Calculated properties

InGaZnO4 (R3m) with Se on 2.78% of the O sites (1.4×10²¹ cm⁻³), crystal with Ga and Zn in separate layers, periodic array of neutral dopants, site beside 1 Ga and 3 Zn, at the undoped r2SCAN lattice, site symmetry m, no spin-orbit coupling by r2SCAN meta-GGA (remark: not checked against measurements; another form is close in energy, and other methods may prefer it; the valence band edge is ill-defined) → doping-induced shift of the lowest VBM-derived level -0.259 eV, VBM spectral weight (lowest split component) 48 %, change in energy with doping of the next-to-lowest level arising from valence band edge splitting 0.501 eV, second-lowest-sublevel spectral weight of the split valence band edge E$_v$ 36 %
surface-fluorinated bixbyite Y$_2$O$_3$(111) (3.1 F_br/nm²), surface F atom (bonded to 3 Y; level with the surface's top heavy atom) by r2SCAN ΔSCF on r2SCAN+rVV10 geometries (remark: its lab check passed, but had no case like this) → fluorine 1s ionisation energy referred to the vacuum level and calibrated against one measured line 689.05 eV
gas-phase electron-impact dissociative ionization CHFBrI + e⁻ → Br⁺ + CHFI + 2e⁻ by B2GP-PLYP-D3(BJ)//ωB97X-D3(BJ) (remark: this method's mean absolute error is over its lab check's limit) → thermochemical threshold at 0 K 14.36 eV
gas-phase dissociative electron attachment e⁻ + AlMe2(OSiH3) → AlMe(OSiH3) + CH3⁻ by PBE0-D3(BJ)//ωB97X-D3(BJ) (remark: not checked against measurements) → thermochemical threshold at 0 K 3.45 eV
vapor-phase elimination of atomic H from MgHCl to give MgCl by r2SCAN-D4//ωB97X-D3(BJ) (remark: not checked against measurements) → bond cleavage energy at 0 K 2.81 eV
3-atom molybdenum cluster supported on bare β-Si$_3$N$_4$(0001), lowest form found, unreacted with the surface by r2SCAN+rVV10 (remark: this method missed its lab check; an atom lies within the surface; the surface is metastable, as it has a lower form) → dissociation energy for loss of one atom as an isolated adatom -0.02 eV
α-cristobalite SiO$_2$(101) with single silanols (one OH per surface Si) at 4.9 per nm², reaction O-MoCl4* + H2S → O-MoCl3(SH)* + HCl (co-reactant's ligand exchange; following O-H* + MoCl5 → O-MoCl4* + HCl; the grafted Mo is bonded to one O of the surface), 1.63 nm² cell by RPBE//r2SCAN+rVV10 (remark: not checked against measurements) → adsorption energy before reaction (negative if bound) 0.02 eV, overall reaction energy, from separated reactants to separated products 0.16 eV, ΔE$_{rxn}$ from the separated reactants to the separated products, at the most favourable site found -0.08 eV, product-complex energy relative to the separated reactants (products adsorbed, not yet desorbed) 0.05 eV, desorption energy of the gaseous product 0.11 eV
thermal ALD of NiSi on Ni/Si-terminated NiSi(111) from Ni(iPr-dad)2, then SiH3Cl, doses: 10 Pa for 2 s then 100 Pa for 10 s, with 5 s purges, iPr-dad: 1,4-diisopropyl-1,4-diazabutadiene by a mean-field microkinetic model on rev-vdW-DF2 (worse than guessing on published processes) (remark: this model missed its lab check; growth from the precursor alone may be false; the model has no sink for the precursor's carbon, so any that stays limits growth; no growth of NiSi, with solid Si3N4 favoured; that may be false, as this functional puts deposition too far uphill; not yet steady) → net areal density of Ni atoms added per cycle at 100 °C 0.00 atoms/nm², net areal density of Si atoms added per cycle at 100 °C 0.012 atoms/nm²